formula  system  theory  remark  result
HfO$_{2}$/SiO$_{2}$ (IL)/Si(001)  Si atom (bonded to 1 H at 1.50 Å, 2 O at 1.63 to 1.65 Å and 1 Si at 2.41 Å; bonded to the added H; 0.4 Å into the amorphous SiO2 from the Si/SiO2 interface at the channel's upper face) at interstitial H (charge -1; 1.4 Å into the amorphous SiO2 from the Si/SiO2 interface at the channel's upper face) in a stack  r²SCAN ΔSCF on HSE06 geometries  atoms' shifts narrowly missed their lab check; one small model of the interface; the frozen core made Si's shifts 12% too large in test molecules  defect-induced shift in the Si 2p binding energy of the same atom -0.32 eV
Si$_{4}$O$_{5}$N$_{2}$ layer on the (001) surface of silicon  Si atom (bonded to 4 Si at 2.33 to 2.47 Å; 4.1 Å from the defect's centre; 5.2 Å into the Si from the interface) at interstitial H (charge -1; 7.4 Å into the Si from the interface) in a stack  HSE06 ΔSCF  atoms' shifts narrowly missed their lab check; one small model of the interface; the frozen core made Si's shifts 12% too large in test molecules  Si 2p core-level shift relative to the mean binding energy inside defect-free Si -0.87 eV
SiO2 on Si(111) (model 2)  Si atom (bonded to 3 Si at 2.37 to 2.38 Å; 0.0 Å from the defect's centre; 1.2 Å into the Si from the interface) at a Si dangling bond (backed by three Si, a centre of the Pb family) (charge -1; 1.2 Å into the Si from the interface) in a stack  PBEsol ΔSCF on HSE06 geometries  atoms' shifts narrowly missed their lab check; one small model of the interface; the frozen core made Si's shifts 12% too large in test molecules  Si 2p core-level shift relative to the mean binding energy inside defect-free Si -1.23 eV; initial-state contribution to the Si 2p core-level shift relative to the mean line position inside the defect-free Si -1.23 eV; screening contribution to the Si 2p binding-energy shift with respect to the average inside the silicon without the defect 0.00 eV
Si$_{3}$N$_{4}$ layer on the (001) surface of silicon  Si atom (bonded to 4 Si at 2.30 to 2.48 Å; 3.5 Å from the defect's centre; 2.6 Å into the Si from the interface) at an N dangling bond (backed by two Si) with added H (charge +2; 0.1 Å into the amorphous Si3N4 from the interface) in a stack  HSE06 ΔSCF  atoms' shifts narrowly missed their lab check; one small model of the interface; includes a wider rearrangement of the stack; the frozen core made Si's shifts 12% too large in test molecules  Si 2p core-level shift relative to the mean binding energy inside defect-free Si 0.75 eV